Simulation summary

| Crystal | Case | Method | Remark | Gibbs free energy of association of the separated reactants into the reactant complex at 25 °C [kJ mol⁻¹] | G(TS1) − G(separated reactants) for B–O bond formation with H transfer at 25 °C [kJ mol⁻¹] | ΔGIM relative to the sum of the isolated reactants (adduct intermediate, T = 25 °C) [kJ mol⁻¹] | ΔG_TS2 relative to the free reactants (B-O breaking, T = 25 °C) [kJ mol⁻¹] | G(product complex) − G(separated reactants) at 25 °C [kJ mol⁻¹] |
|---|---|---|---|---|---|---|---|---|
| NH₃-promoted aqueous hydrolysis of the B–O bond in the borosilicate glass model cluster B(OH)₂–OSi(OH)₃ | extra explicit waters: 3, etchant: 1 M, mechanism: associative | PBE0-D3(BJ)/SMD//B3LYP-D4 | this method missed its lab check | 0.9 | 38.7 | -0.4 | 37.6 | 5.6 |